Formula & Space group & Case & Method & Remark & Result \\
\hline
reaction CH* → C* + H* on Co/Si-terminated CoSi(100) precovered with 15.4 Si per nm² & - & in-plane cell area 1.17 nm² & rev-vdW-DF2 & this method missed its lab check on clean surfaces' barriers; the surface itself rearranges; the layer rearranges into a higher form than its reference, and a lower one may exist & reverse reaction barrier with respect to separately adsorbed products 1.46 eV \\
wurtzite gallium(III) nitride & - & Li incorporated on the Ga sublattice paired with Sc incorporated on the Ga sublattice, charge -1, spin 1/2, about C1 symmetry, nucleus: N with 3 Ga at 1.94 to 1.95 Å and 1 Li at 2.36 Å, with the most spin & r²SCAN on HSE06 geometries & in a test radical the isotropic part was over 25% off the all-electron value & isotropic hyperfine parameter A$_{iso}$ of ¹⁴N 48.9 MHz; ¹⁴N dipolar HFCC A$_{dip}$ (A∥ = A$_{iso}$ + 2A_dip) 33.2 MHz \\
Si(100)-(2×1), with one NH2 and one H on each dimer, and every NH2 on the same side of the row & - & N atom (bonded to 2 C and Zr; accepting an H bond from N; one of 4 alike) of intact adsorbed Zr(NMe2)4, coverage 0.85 per nm² & r²SCAN+rVV10 & - & N-C bond distance 1.45 Å; N-Zr bond distance 2.11 Å; H···A distance as acceptor A in N–H···A 2.13 Å; height above the topmost non-hydrogen atom of the adsorbate-free surface 2.2 Å \\
aqueous cleavage of the Si-Sb bond of SiH2(OH)-SbH2 (a cluster model of antimony-doped silicon) by HF with H3O⁺ & - & 3 extra explicit H2O, [preassociated etchant] = 1 M, associative mechanism & ωB97M-V/SMD//B3LYP-D4 & this method missed its lab check & G$_{rel}$ of the reactant complex (RC) at 25 °C, with the infinitely separated reactants set to zero 18.8 kJ/mol; Gibbs free energy difference ΔG at 25 °C of transition state 1 (Si-F formation accompanied by H transfer) with respect to the sum of the isolated reactants 67.5 kJ/mol; ΔG(separated reactants → intermediate adduct) at 25 °C 62.5 kJ/mol; ΔG(separated reactants → TS2) for Si–Sb bond cleavage with transfer of hydrogen at 25 °C 71.2 kJ/mol; Gibbs free energy of the product complex relative to the separated reactants at 25 °C -75.6 kJ/mol \\
zinc-blende indium(III) arsenide & F$\bar{4}$3m & Li interstitial defect, defect charge of +1 & HSE06 (partly with r²SCAN force constants) + T-matrix & not checked against measurements; the defect's scattering is probably a little low; a charged defect's resonance can depend on the cell's size & lowest resonance frequency in phonon scattering from the phase shifts, including broad resonances 2.4 THz \\
amorphous In-Ga-Zn oxide (In:Ga:Zn = 2:3:1) & - & O atom (bonded to 1 In and 2 Ga; 2.33 Å from the defect) at an O vacancy with one H 2.9 Å away (charge -1; as H on metal; the missing O was bonded to 1 In and 2 Ga; the metals nearest to the vacant site are Ga at 1.4 Å, Ga at 1.6 Å, In at 2.2 Å, Ga at 2.8 Å and Ga at 3.5 Å) & HSE06 on r²SCAN geometries & such values missed their lab check; a learned potential made the glass; metals trap two of the electrons, and in HSE06 such forms are almost never as stable as charge +1 & NQCC C_Q for ¹⁷O 6.24 MHz \\
F diffusion along the Σ11 (113)[1-10] symmetric tilt grain boundary in bcc W & - & - & PBEsol & the same calculation in r2SCAN missed its lab check & energy of substitutional F above the most favourable F configuration there 0.88 eV; relative energy of interstitial F, referenced to the most stable F state there 0.00 eV \\
amorphous In-Ga oxide (In:Ga = 1:1) & - & O atom (bonded to 2 In and 1 Ga; 2.53 Å from the defect) at interstitial H (charge -1; as H on metal; nearest metals Ga at 1.8 Å, In at 2.1 Å, In at 2.3 Å, In at 3.0 Å and Ga at 3.3 Å) & LAK on r²SCAN geometries & such values missed their lab check; a learned potential made the glass; usually not the lowest form at this charge & NQCC C_Q for ¹⁷O 5.42 MHz \\
polar orthorhombic (Pca21) HfO$_2$ with Ca on 6.25% of the cation sites and compensating vacancies on 3.12% of the O sites & - & (111) layer under equibiaxial strain of +2%, one Hf$_{30}$Ca$_2$O$_{62}$ special quasi-random cell, domain-wall-free switching with interchange of spacer and polar sublayers & PBEsol & not checked against measurements & energy barrier to polarisation reversal, ΔE$_b$ 41.8 meV per formula unit; total energy change on polarization reversal with the dopant configuration frozen 29.5 meV per formula unit; half of the polarisation reversal 2P_s along the c-axis 38.6 μC/cm2 \\
free-standing ($\bar{1}$11) slab of monoclinic (P21/c) HfO$_2$ with 6 cation layers & - & bare slab, 1 Ba_Hf + 1 V_O per 44 Å² cell, Ba in the 2nd cation layer & r²SCAN+rVV10 & not checked against measurements & mean bond-vector displacement upon doping in cation plane 1 from the face nearest the dopants 0.76 Å; mean bond-vector displacement upon doping in cation plane 2 from the face nearest the dopants 0.83 Å; mean bond-vector displacement upon doping in cation plane 3 from the face nearest the dopants 0.21 Å; mean bond-vector displacement upon doping in cation plane 4 from the face nearest the dopants 0.05 Å; mean bond-vector displacement upon doping in cation plane 5 from the face nearest the dopants 0.02 Å; mean bond-vector displacement upon doping in cation plane 6 from the face nearest the dopants 0.01 Å \\
Co₁ on 1.5% biaxially strained (tensile) graphene & - & - & transition-state theory on r²SCAN+rVV10 & this method missed its lab check on barriers; functionals disagree on its spin & jump rate per path along the easiest diffusion direction at 25 °C 7.4e+10 s⁻¹; jump rate per path along the easiest diffusion direction at 100 °C 1.7e+11 s⁻¹ \\
fluorinated ($\bar{1}$11) surface of monoclinic HfO$_2$ with 18.3 F atoms per nm² & - & surface Hf atom (bonded to 3 O and 4 F, and to C of the adsorbate; 2.2 Å below the adsorbate-free surface's top heavy atom) beside intact adsorbed InMe3, coverage = 0.76/nm2 & r²SCAN ΔSCF on r²SCAN+rVV10 geometries & its lab check passed, but had no case like this; the surface is metastable, as it has a lower form; partly dissociated, with a bond stretched by over 18%; its calibration, in a metal, may not carry over; at best metastable, as a reacted form is lower; a bond of the surface opens; less sure for a transition metal in a compound & binding energy E$_b$ of the hafnium 4f7/2 level with respect to the vacuum level of the surface without adsorbates (calibrated to one measured line) 24.27 eV \\
interstitial O atom in the vicinity of the a-SiO$_2$/a-InGaZnO$_4$ interface & - & a-InGaZnO$_4$, distance to interface 1: 4.7 Å, bonded neighbors at q = +2: 1 In, 1 O, 1 Zn, at q = -2: 1 Ga, 1 In, 1 Zn & HISS & one site in one model; not converged with the cell's size; the same calculation in HSE06 missed its lab check & effective correlation energy U for defect charge q = -1 -1.44 eV \\
uncoated rutile-phase TiO$_2$(110) & - & ordered monolayer of the phosphonic acid C11H25O4P (R-PO(OH)2 → RPO3H* + H*, R = 11-hydroxyundecyl, H* on a surface anion), molecular coverage 3.49 nm⁻², 2 per periodic cell & rev-vdW-DF2 & sensitive to the slab's thickness; protons moved, so the layer isn't quite the equation's product & count of tail torsion angles in the gauche state 0 per cell; average number of molecule–surface bonds 1.5 per molecule; average adsorbate–substrate bond length d(O–Ti) 2.08 Å \\
α-quartz silicon dioxide & - & Mg incorporated on the Si sublattice paired with Sn incorporated on the Si sublattice, lowest formation energy configuration for each q & HSE06 & not checked against measurements & relaxation volume in charge state -2 with the Fermi level at the valence band maximum 27.4 Å^3; relaxation volume (charge state -2, electron reservoir at the CBM) -6.3 Å^3; sensitivity of the defect formation energy to biaxial tensile strain in the (001) plane, charge state -2, electron chemical potential at the VBM -130 meV/%; lowest slope of formation energy vs. tensile strain among defect orientations, uniaxial stress along [100], charge -2, Fermi level at the valence band maximum -94 meV/%; max ∂E$_{form}$/∂ε for [100] uniaxial stress, tension positive, maximum taken over orientations, charge state q = -2, ε$_F$ = VBM -43 meV/% \\
A-type lanthanum(III) oxide & - & N incorporated on the O sublattice, total spin moment of 0 μB in the +5 charge state and 1 μB in the +4 charge state & HSE06 + one-dimensional multiphonon theory & an unsure charge correction; the host also self-traps holes; the repulsion is overstated; such values missed their lab check badly, and real capture can be far faster & hole capture cross-section σ$_p$ at 300 K via direct multiphonon emission, defect charge q = +4 before capture 5.7e-23 cm²; hole capture cross-section σ$_p$ at 450 K via direct multiphonon emission, defect charge q = +4 before capture 3.8e-22 cm²; hole trapping coefficient at 300 K via direct multiphonon emission, trap charge state +4 prior to capture 4.5e-16 cm³/s; E$_a$(σ$_p$) near 300 K, q = +4 before capture 0.13 eV \\
amorphous SiO2 with one OH group to six Si (modelled as Si36O75H6) & - & reaction Si-OH + CH3OH → Si-OCH3 + H2O of one molecule with one Si-OH bond, at one 1.61 Å bond picked as typical, with the attacked Si bonded to 4 O, and the leaving O to 1 H and 1 Si at an angle of 122° to the bond & transition-state theory on r²SCAN+rVV10 & not checked against measurements; the glass is a bond-switching model; may be several orders of magnitude too high; the highest of 2 saddles; no tunnelling or back reaction & log10 of the rate constant in s⁻¹ from the pre-reaction complex at 25 °C -8.5; log10(r/s⁻¹) for the per-bond rate r at 25 °C and an equilibrium gas pressure of 1 bar -15.9 \\
theta-aluminium oxide & C2/m & Si incorporated on the Al sublattice paired with Si incorporated on the Al sublattice, charge state 0, Cs symmetry & RPBE at r²SCAN's lattice & - & mean Si–O bond length over 2 bonds for the other of the two Si atoms in the defect 1.752 Å; mean Si–O distance (one Si of the defect pair to 2 O neighbours) 1.752 Å \\
initial complex formed between CuI and H$_2$O in the gas phase before the oxidative-addition step that yields CuH(OH)I & - & singlet state & ωB97X-D3(BJ) & - & entropy with respect to the infinitely separated reactants (298 K, 1 bar) -122.0 J/(mol K); sum of Hirshfeld atomic charges Σq over the fragment from reactant 1 -0.20 e \\
the reaction Ru(cymene)(chd)* → Ru(cyclo[C(CH(CH2)(CH3))CHCHC(CH3)CHCH])(chd)* + H* on Ru(10-15) precovered with 11.8 H per nm² & - & 1.69 nm² cell, chd: 1,3-cyclohexadiene, cymene: p-cymene & harmonic transition-state theory on r²SCAN+rVV10//rev-vdW-DF2 & the same calculation in rev-vdW-DF2 missed its lab check on clean surfaces' barriers; the barrier may be far too high, as the path may not begin at the reactant's lowest pose; may be too fast, as any rise to the separated fragments isn't counted & log10(s$_r$) at 300 °C, with s$_r$ the reactive sticking coefficient without blocking by the layer 0.0 \\
amorphous GeSe$_2$ network & - & one Xe atom, most stable location in one simulation box, center-to-nearest-atom distance in undisturbed glass: 1.84 Å, shortest contact: Xe···Se 3.60 Å & PBE0-D3(BJ) on r²SCAN+rVV10 geometries & not checked against measurements; a learned potential made the glass; counted from a lower form of the glass & incorporation energy relative to the isolated gas species (negative if bound) -0.28 eV \\
EtOH adsorbed on bare GaSb(110) & - & adsorbed as the whole molecule, 0.63 per square nanometre & HSE06-D3//r²SCAN+rVV10 & the same calculation in r2SCAN+rVV10 missed its lab check & binding energy to the surface (negative if bound) -0.98 eV \\
beta-gallia & - & Si incorporated on the Ga sublattice paired with Zn incorporated on the Ga sublattice, charge 0, at a 4-fold site of Ga, C1 symmetry, local vibrational mode: the 2nd highest of 4, mainly a stretch of O-Si & HSE06 at r²SCAN's lattice & its lab check passed, but had no case like this & vibrational frequency in the harmonic approximation 883 cm^-1 \\
quartz-type germanium oxide & - & N incorporated on the O sublattice, total spin moment of 2 μB in the +1 charge state and 1 μB in the 0 charge state & HSE06 & the same atoms are lower as another defect; from an extrapolated curve; such barriers missed their lab check, and real ones can be far lower & ΔE$_b$ for electron capture, q = +1 (classical, from potential energy curves along the configuration coordinate) 0.82 eV; classical barrier to hole trapping by the defect in charge state 0, from configuration-coordinate curves 0.00 eV \\
nickel disilicide & Fm$\bar{3}$m & Mn incorporated on the Ni sublattice, rich limits from the elemental reference phases or the onset of spontaneous vacancy formation, neglecting secondary compound phases & PBEsol on r²SCAN geometries & not checked against measurements & heat of solution of bulk manganese at the Ni-rich limit -0.47 eV; heat of solution of bulk manganese at the Si-rich limit -1.83 eV \\
CH$_3$CH$_2$O on Cp-precovered Ir(111) (1.9 Cp/nm²) & - & in-plane cell area 1.61 nm² & rev-vdW-DF2 & this method missed its lab check on clean surfaces; the layer has a lower arrangement that the search missed & reaction energy to form it from the gases CH$_4$, H$_2$O and H$_2$ 1.54 eV \\
reaction SiCl* → Cl* + Si* on Ni-terminated δ-Ni2Si(100) (axes b < a < c) precovered with 3.8 SiCl per nm² & - & in-plane cell area 1.05 nm² & r²SCAN+rVV10//rev-vdW-DF2 & not checked against measurements & reaction energy with each species adsorbed separately 0.22 eV \\
reactant complex of the protolysis reaction VOCl$_3$ + (CH$_3$)$_3$CNH$_2$ → VO((CH$_3$)$_3$CNH)Cl$_2$ + HCl in the gas phase & - & singlet state & r²SCAN-D4//ωB97X-D3(BJ) & not checked against measurements & relative enthalpy at 298 K (vs. separated reactants) -66.5 kJ/mol \\
amorphous Ga-Zn-O with Ga:Zn = 2:1 & - & Zn atom (bonded to 4 O; 3.81 Å from the defect) (the lower in coupling of 2 such) at an O vacancy (charge 0; the missing O was bonded to 2 Ga and 1 Zn; nearest metals Ga at 1.4 Å, Ga at 1.7 Å, Zn at 2.1 Å, Ga at 3.5 Å and Ga at 3.8 Å) & r2SCAN & such values missed their lab check; a learned potential made the glass; the sign means little, as η is near 1 & electric quadrupole interaction constant C_Q(⁶⁷Zn) -21.6 MHz; quadrupolar asymmetry 0.94 \\
amorphous Ga-Zn-O with Ga:Zn = 1:2 & - & O atom (neighbours Ga at 1.87 Å (which has 4 O), Zn at 1.98 Å (4 O), Zn at 2.00 Å (4 O), Zn at 2.09 Å (4 O)), pristine, quenched model 2, 1 eV broadening, energies calibrated against the measured ZnO peak & r²SCAN with half a core hole & such values missed their lab check; a learned potential made the glass & O K-edge absorption onset at a cross section of 0.25 Mb 532.59 eV; spectral centroid E$_c$ of the oxygen K-edge absorption in the range 528 to 548 eV 538.95 eV; photon energy hν of the single maximum in the O K-edge photoabsorption cross-section 537.3 eV \\
pseudomorphic Al0.25Ga0.75N on GaN(0001) & - & N vacancy (charge -1; 3.6 Å into the GaN from the interface at the N face (000-1) of GaN; nearest its centre are Ga at 1.8 Å, Ga at 1.8 Å and Ga at 1.8 Å) in a stack & PBEsol on HSE06 geometries & atoms' shifts narrowly missed their lab check; one small model of the interface; the alloy is an ordered stand-in & change in Ga 2p binding energy on introducing the defect (initial-state model, 3-atom average for the lower-valued of 2 kinds of site 1.8 Å from the defect centre) -0.31 eV; initial-state Ga 2p BE shift due to the defect for the atom with the higher of 2 distinct values 1.8 Å from its center -0.26 eV; defect-induced initial-state N 1s binding-energy shift averaged over 3 atoms 3.0 Å from the defect center -0.20 eV; defect-induced initial-state N 1s binding-energy shift averaged over 2 atoms 3.1 Å from the defect center -0.26 eV; defect-induced initial-state N 1s binding-energy shift averaged over 2 atoms 3.2 Å from the defect center -0.44 eV; initial-state Ga 2p binding energy shift due to the defect, for a single atom 3.2 Å from the defect centre -0.38 eV \\
vanadium in place of an tantalum atom in amorphous TaB$_2$ & - & unweighted average over sites & PBEsol on r²SCAN geometries & not checked against measurements; a learned potential made the glass; sites were chosen for an easy hop of the host's atom & E$_{bind}$ to an adjacent Ta vacancy (> 0 for attraction) -0.17 eV; E$_m$ (hop into adjacent Ta vacancy) 1.41 eV; excess activation energy of vacancy-mediated hopping over Ta's own (hop barrier difference less vacancy binding) -0.38 eV \\